TaRhAl5 in P4/mmm | LDA | heat of formation: -0.44 eV atom⁻¹
Rb<sub>2</sub>TaBr<sub>6</sub> in #225 | PBEsol | heat of formation: -1.44 eV atom⁻¹
HfTaTi<sub>2</sub>O<sub>8</sub> in #12 | PBEsol | heat of formation: -3.17 eV atom⁻¹
SrCaIrRh<sub>3</sub> in #160 | LAK (remark: doubtful: it includes the strain energy of another functional's geometry) | heat of formation: -0.38 eV atom⁻¹
tetragonal Rb₂IrCl₂Br₄ in I4/mmm, no. 139 | PBEsol | heat of formation: -1.15 eV atom⁻¹
CdN<sub>4</sub>H<sub>8</sub>Cl<sub>2</sub> in #12 | PBEsol+D3 (remark: doubtful: it includes the strain energy of another functional's geometry) | heat of formation: -0.60 eV atom⁻¹
Zn2Cd2S3Se in P4/mmm | HSE06 (remark: doubtful: it includes the strain energy of another functional's geometry) | heat of formation: -0.55 eV atom⁻¹
Na2AgRhCl6 in Fm-3m | SCAN (remark: doubtful: it includes the strain energy of another functional's geometry) | heat of formation: -1.18 eV atom⁻¹
Ba2ScBiNb2O9 in Cmmm | r2SCAN | heat of formation: -2.88 eV atom⁻¹
Lu<sub>2</sub>O in #164 | SCAN+rVV10 | heat of formation: -1.99 eV atom⁻¹
Ga3AlN2As2 in Pm | rSCAN (remark: doubtful: it includes the strain energy of another functional's geometry) | heat of formation: -0.43 eV atom⁻¹
YbFeIn<sub>2</sub> in #63 | HSE06 (remark: doubtful: it includes the strain energy of another functional's geometry) | heat of formation: -0.12 eV atom⁻¹
Ta<sub>2</sub>Al in #139 | RPA@r2SCAN | heat of formation: -0.13 eV atom⁻¹ [expt.: Ta2Al (P42/mnm): formation enthalpy -34.2 kJ/mol (298 K, Knudsen effusion mass spectrometry)]
MnAs in Pnma | LDA (remark: doubtful: it includes the strain energy of another functional's geometry) | heat of formation: -0.27 eV atom⁻¹ [expt.: MnAs (P63/mmc): formation enthalpy -13.7 kcal/mol (298 K)]
Fe5PdNi6 in Cmmm | PBEsol | heat of formation: -0.04 eV atom⁻¹
Ti<sub>2</sub>Se<sub>3</sub>Te in #187 | rev-vdW-DF2 | heat of formation: -0.90 eV atom⁻¹